[HSE06 hybrid DFT] Al4GaN3As2 (space group P1): mean separation ⟨d⟩ between gallium and its 2 closest neighbors = 2.031 angstrom